r²SCAN run on hexagonal Sr2Ag3In6 (P-62m, hexagonal) finished: energy of formation = -0.3 eV per atom
r²SCAN run on monoclinic Ca3In2Si4 (C2/m, monoclinic) finished: mean interband ε2 from 800 to 2500 nm = 14